Calculated properties

HInO$_2$ in P2$_1$3, neutral indium monovacancy, 64-atom cell
functional: DFT (PBEsol)
remark: doubtful: the cell isn't fully relaxed
total magnetic moment per cell: 3 Bohr magnetons
largest local spin magnetic moment μ$_{spin}$: 0.584 Bohr magnetons

TiMo$_2$ in I4/mmm, (1 1 0) face, 4.4 Å film
functional: MVS
vacuum work function: 4.51 eV

NbIr$_3$ in P6$_3$/mmc
functional: MACE-MPA-0 (machine-learned potential)
second-order elastic constant C$_{44}$: 134.7 GPa
polycrystalline Poisson's ratio ν (Hill average): 0.294
v$_L$ (polycrystal): 5.640 km/s
polycrystalline shear wave velocity: 3.045 km/s
Debye temperature from elastic wave velocities: 409.3 K

Co-åkermanite (Ca$_2$CoSi$_2$O$_7$), sodium substituting for calcium, 1 in 8
functional: DFT (r2SCAN)
theoretical maximum gap around the Fermi energy: 2.013 eV
theoretical electronic gap between occupied and empty levels: 0.000 eV

YAl, (001)-cut slab, about 11 Å thick, with In for the outermost Al
functional: HISS
D(E) averaged from about 0.2 eV below to about 0.2 eV above E$_F$: 0.590 states/eV per atom

Y2RhSn in P21/m, (100) surface, 5.8 Å film
functional: hybrid DFT (HSE06)
remark: doubtful: it includes the strain energy of another functional's geometry
γ$_{surf}$: 1.07 J/m²

α-tin in Fd$\bar{3}$m, hafnium substitutional, 1 in 32
functional: hybrid DFT (HSE06)
remark: doubtful: it includes the strain energy of another functional's geometry
ΔE$_{sub}$: 1.99 eV

MgZn$_5$SSe$_5$ in Cm, neutral selenium monovacancy (site 5 of 5), 36-atom cell, from the pure elements
functional: PET-MAD-S 1.6 (machine-learned potential)
defect formation energy: 3.98 eV

WCrMn$_4$ in F$\bar{4}$3m, rhenium substituting for tungsten, 1 in 4
functional: DFT (r2SCAN)
D(E) averaged from about 0.4 eV below to about 0.4 eV above E$_F$: 1.233 states/eV per atom

rhodium germanide in Pnma, (0 0 1) face, 12.9 Å film
functional: DFT (PBEsol)
mean NN distance: 2.445 Å
slab thickness between the outermost nuclei: 11.73 Å
shortest interatomic distance: 2.425 Å

Cd$_2$ZnS$_2$Te in Imm2
functional: r2SCAN+D4+SOC
m$_h$* (harmonic average over directions): 0.266 m_e

Mg2Zn4SSe5 in P3m1, neutral Zn-on-Mg antisite (site 1 of 2), 48-atom cell
functional: DFT (r2SCAN)
mean outward displacement of first-shell atoms from the defect site: -0.076 Å
greatest distance moved by any host atom: 0.116 Å